At the DFT-PBE level, ordered Cd0.5Hg0.5Te in R3m shows a theoretical band gap of 0.00 eV.
At the DFT-PBEsol level, a neutral native vanadium interstitial in vanadium in Im-3m (supercell size: 32 atoms, reference: pure elements) shows a formation energy of 4.11 eV.
According to DFT-PBE, the point defect P_Se in MoNbS2Se2 in P-6m2 (1 in every 8 substituted) has a DOS within ~0.4 eV of EF of 0.399 states/eV per atom.
At the r²SCAN+D3(BJ) level, ordered In0.75Ga0.25Sb0.5P0.5 in Amm2 shows a mean atomic volume of 28.2 A^3/atom.
At the r²SCAN+SOC level, Hf2NbMo3N6 in P-62m shows a theoretical band gap of 0.00 eV.
According to B3LYP, ZrPtSi in Pnma has a theoretical electronic gap between occupied and empty levels of 0.000 eV.
According to DFT-PBEsol, the point defect Hf_Nb in Li2NbAsO6 in R3 (1 in every 4 substituted) (remark: doubtful) has a net spin magnetization integrated over the cell of 0.998 μB.
According to DFT-PBEsol, ZrVAl6 in P4/mmm has an a-axis length of 4.026 Å and a lattice parameter c of 7.830 Å.
According to DFT-r2SCAN, Cu3Se2 in Cm (remark: doubtful) has a DOS within ~0.4 eV of EF of 0.556 states/eV per atom.
At the DFT-PBE level, potassium auride oxide in Pm-3m shows a bulk modulus of 23 GPa.
According to DFT-PBEsol, the (110) surface of Heusler VMn2Al in Fm-3m (6.1 Å film) (remark: doubtful) has a DOS within ~0.2 eV of EF of 0.960 states/eV per atom, a spin polarisation in the vicinity of the Fermi level of -22.98 % and a maximum local spin moment of 2.295 μB.
According to GLLB-SC, an atomically thin sheet of ordered InCl0.5Br0.5 in Amm2 (1-layer slab) has a theoretical band gap of 4.05 eV.
According to DFT-PBE, the (111) surface of bcc tantalum metal (3.8 Å thick film) has a theoretical band gap of 0.00 eV. As measured, bulk Ta (Im-3m) has a band gap of 0 eV (a metal, no gap).
At the optB88-vdW level, an atomically thin sheet of CdI2-type hafnium disulphide (2-layer) shows an E_vac − E_CBM of 5.39 eV.
According to WC, the (11-20) surface of wurtzite GaAs in P63mc (8.0 Å film) (remark: doubtful: it includes the strain energy of another functional's geometry) has a specific surface energy of 0.60 J/m2. Measurements on GaAs (F-43m) find a surface energy of 0.76 J/m² ((110) face, fracture surface energy).
According to DFT-PBE, a sheet of In6Ga2Se5S3 has an E_form of -0.54 eV/atom.
At the DFT-PBE level, the (001) surface of Ni3Sn4 in C2/m (15.0 Å film) shows a WF of 4.06 eV.
At the DFT-PBEsol level, the point defect O_N (next to 2 In and 4 Sc) in ordered Sc0.5In0.5N in P4/mmm (1 in every 16 substituted) shows an a-axis length of 3.219 Å, a lattice parameter c of 4.612 Å, a mean dopant–neighbour distance over the 6 closest atoms of 2.338 Å and a lattice volume change on a per-atom basis of 0.086 %.
At the DFT-r2SCAN level, a neutral In vacancy in InAl3N4 in P3m1 (32-atom cell) shows a theoretical electronic gap between occupied and empty levels of 0.000 eV.
At the DFT-PBE level, MoPO5 in P4/n shows a maximum local spin moment of 0.952 μB.
At the DFT-r2SCAN level, the (110) surface of stishovite (silicon dioxide) (6.0 Å thick film) shows an ionization potential (IP) of 8.49 eV. When SiO2 (amorphous) is measured, the ionisation energy is 9.4 eV.
At the DFT-PBE level, the neutral point defect V_O in KCoO2 in I-4 (supercell of 32 atoms) shows a mean radial shift ⟨Δr⟩ of the defect's first neighbours (negative if inward) of 0.321 Å and a greatest distance moved by any host atom of 0.516 Å.
At the DFT-r2SCAN level, the (10-11) surface of ilmenite NaSbO3 in R-3 (4.5 Å film) shows a theoretical smallest direct gap of 2.873 eV. Experimentally, bulk NaSbO3 (ilmenite, R-3) has a band gap of 3.6 eV.
At the DFT-PBEsol level, Al substituting for Ti in a sheet of TiS2 (14.3% Al) shows a DOS within ~0.4 eV of EF of 0.157 states/eV per atom.